Computed values

## LaRhZnGe2 (I-4m2)
DFT-PBEsol results
in-plane ρ<sub>0</sub> × λ (⊥ c): 20.50 10⁻¹⁶ Ω m²
ρλ product along [001]: 14.06 10⁻¹⁶ Ω m²
polycrystalline Poisson's ratio ν (Hill average): 0.317
longitudinal wave velocity of the polycrystalline aggregate: 4.644 km/s

## Ba<sub>3</sub>HfP<sub>6</sub>Ti<sub>2</sub> (No. 12)
DFT-HSE06 results
ΔH<sub>f</sub>: -1.1 eV per atom

## CrB-type ScSi (Cmcm), at 5 GPa
DFT-HSE06 results
volume per atom: 17 Å³ per atom

## Cd3HgS3Te (Pmm2)
PET-MAD-S 1.6 (machine-learned potential) results
ΔH<sub>f</sub>: -0.6 eV per atom